Calculated properties

HSE06 on r2SCAN geometries predicts that a Zn atom (bonded to 4 O at 1.89 to 2.05 Å) in a-GaZnO (Ga:Zn = 1:2) (defect-free, melt-quenched sample 7) (remark: such values missed their lab check; a learned potential made the glass) has a C_Q (e²qQ/h) of ⁶⁷Zn of 21.1 MHz.
LAK on r2SCAN geometries gives a Zn atom (neighbours O at 1.90, 1.97, 2.01 and 2.15 Å; nearest metal Zn at 2.70 Å; 2.72 Å from the defect) at an O vacancy (charge +2; the missing O was bonded to 4 Zn; nearest metals Zn at 1.7 Å, Zn at 2.4 Å, Zn at 2.7 Å, Zn at 2.9 Å and In at 3.1 Å) in amorphous In-Zn oxide (In:Zn = 1:5) (remark: such values missed their lab check; a learned potential made the glass; includes a lasting rearrangement of the glass) a C_Q (e²qQ/h) of ⁶⁷Zn of -25.7 MHz and an EFG asymmetry parameter η of 0.71.